- amorphous silicon tantalum oxide (Si₀.₇Ta₀.₃O₂.₁₅): r²SCAN (remark: a learned potential made the glass) theoretical band gap including tail states 4.152 eV
- amorphous Si65Al29Ti6 oxide: r²SCAN (remark: a learned potential made the glass) theoretical band gap including tail states 3.450 eV
- amorphous silicon aluminum tantalum oxide (Si₀.₇Al₀.₂Ta₀.₁O₁.₉₅): HSE (remark: a learned potential made the glass) theoretical band gap including tail states 5.195 eV
- a-SiAlON (20.1 at.% Si, 18.6 at.% Al, 47.8 at.% O and 13.5 at.% N): HSE (remark: a learned potential made the glass) theoretical band gap including tail states 4.517 eV
- a-SiAlLaTaON (21.8 at.% Si, 9 at.% Al, 3.4 at.% La, 3.4 at.% Ta, 45.5 at.% O and 16.8 at.% N): r²SCAN (remark: a learned potential made the glass) theoretical band gap including tail states 3.031 eV
- amorphous silicon yttrium strontium aluminum oxide (Si₀.₇₉Y₀.₀₈Sr₀.₀₇Al₀.₀₆O₁.₈₆): r²SCAN (remark: a learned potential made the glass) theoretical band gap including tail states 4.542 eV
- a-SiMgON (33.6 at.% Si, 2.9 at.% Mg, 50.1 at.% O and 13.3 at.% N): HSE (remark: a learned potential made the glass) theoretical band gap including tail states 5.198 eV
- amorphous Si51Al49 oxynitride with 21% N: HSE (remark: a learned potential made the glass) theoretical band gap including tail states 4.936 eV
- amorphous silicon yttrium oxide (Si₀.₉₂Y₀.₀₈O₁.₉₆): HSE (remark: a learned potential made the glass) theoretical band gap including tail states 6.245 eV
- amorphous silicon yttrium tantalum titanium oxide (Si₀.₆₁Y₀.₂₄Ta₀.₀₈Ti₀.₀₇O₁.₉₂): HSE (remark: a learned potential made the glass) theoretical band gap including tail states 4.681 eV
- amorphous Si77Al23 oxide: HSE (remark: a learned potential made the glass) theoretical band gap including tail states 6.043 eV
- amorphous Al47Y41Si12 oxide: HSE (remark: a learned potential made the glass) theoretical band gap including tail states 5.437 eV
- amorphous silicon aluminum lanthanum oxide (Si₀.₄₄Al₀.₃₃La₀.₂₃O₁.₇₂): HSE (remark: a learned potential made the glass) theoretical band gap including tail states 5.626 eV
- amorphous Si70Al30 oxide: r²SCAN (remark: a learned potential made the glass) theoretical band gap including tail states 4.887 eV
- amorphous silicon yttrium strontium titanium oxide (Si₀.₃₈Y₀.₃₃Sr₀.₂Ti₀.₀₉O₁.₆₃₅): HSE (remark: a learned potential made the glass) theoretical band gap including tail states 4.878 eV
- a-SiTiON (30.8 at.% Si, 3 at.% Ti, 62.8 at.% O and 3.3 at.% N): HSE (remark: a learned potential made the glass) theoretical band gap including tail states 4.478 eV
- amorphous Si43Al30Y27 oxynitride with 15% N: HSE (remark: a learned potential made the glass) theoretical band gap including tail states 4.749 eV
- amorphous Si85Al8Ti7 oxide: HSE (remark: a learned potential made the glass) theoretical band gap including tail states 4.823 eV
- amorphous Si85Ta15 oxynitride with 26% N: HSE (remark: a learned potential made the glass) theoretical band gap including tail states 3.308 eV
- amorphous silicon aluminum scandium oxide (Si₀.₅₂Al₀.₃₇Sc₀.₁₁O₁.₇₆): r²SCAN (remark: a learned potential made the glass) theoretical band gap including tail states 3.993 eV
- amorphous Mg61Si39 oxide: HSE (remark: a learned potential made the glass) theoretical band gap including tail states 5.237 eV
- amorphous silicon strontium lanthanum oxide (Si₀.₅₃Sr₀.₄₂La₀.₀₅O₁.₅₅₅): HSE (remark: a learned potential made the glass) theoretical band gap including tail states 5.467 eV
- amorphous Si48Y31La13Ti8 oxynitride with 32% N: HSE (remark: a learned potential made the glass) theoretical band gap including tail states 3.596 eV
- a-SiAlTaON (25.5 at.% Si, 6.3 at.% Al, 5.2 at.% Ta, 42.2 at.% O and 20.8 at.% N): HSE (remark: a learned potential made the glass) theoretical band gap including tail states 3.643 eV